Calculated properties

LaZnCl5 (space group C2/c, No. 15); r2SCAN+rVV10; energy separation ΔE to the next valence band 0.00 eV
Cs3La2ErTe6 (space group C2/m, No. 12); r2SCAN+rVV10; energy separation ΔE to the next valence band 0.00 eV
Ca4PI5 (space group C2/m, No. 12); r2SCAN+rVV10; energy separation ΔE to the next valence band 0.13 eV
Ba2TbTaO6 (space group Fm-3m, No. 225); r2SCAN; energy separation ΔE to the next valence band 0.00 eV
BiSnF5 (space group C2/c, No. 15); r2SCAN; energy separation ΔE to the next valence band 0.14 eV
orthorhombic I (space group Cmce); r2SCAN+rVV10; energy separation ΔE to the next valence band 0.00 eV
potassium tetratitanate (space group C2/m, No. 12); r2SCAN; energy separation ΔE to the next valence band 0.00 eV
BaSnGeO5 (space group C2/c, No. 15); r2SCAN; energy separation ΔE to the next valence band 0.18 eV
MgCd7O8 (space group P3m1, No. 156); r2SCAN; energy separation ΔE to the next valence band 0.00 eV
K2LiPaS4 (space group P2/m, No. 10); r2SCAN+rVV10; energy separation ΔE to the next valence band 0.13 eV
HgGeS (space group P3m1, No. 156); r2SCAN+rVV10; energy separation ΔE to the next valence band 1.42 eV
antifluorite dimagnesium carbide; r2SCAN; energy separation ΔE to the next valence band 0.00 eV
AcSI (space group R-3m, No. 166); r2SCAN+rVV10; energy separation ΔE to the next valence band 0.40 eV
C8H12Br4Se (space group P-1, No. 2); r2SCAN+rVV10; energy separation ΔE to the next valence band 0.00 eV
Rb5O2Cl (space group I4/mcm, No. 140); r2SCAN+rVV10; energy separation ΔE to the next valence band 0.00 eV
B-type AlP3O9 (space group P21/c); r2SCAN; energy separation ΔE to the next valence band 0.00 eV